Simulation summary

crystal	system	theory	remark	O–Si bond length [Å]	bond length between surface O and adsorbate Cu [Å]
α-cristobalite SiO2(101) with 4.9 Q³ silanols/nm²	surface O atom (bonded to Si, and to Cu of the adsorbate; 0.4 Å below the adsorbate-free surface's top heavy atom) beside the adsorbed product of the step O-H* + Cu(dmap)2 → O-Cu(dmap)* + Hdmap (dmap = 1-dimethylamino-2-propoxo), adsorbed at a surface density of 0.61 × 10¹⁴ per cm²	r2SCAN+rVV10	the product may have lower forms	1.59	1.84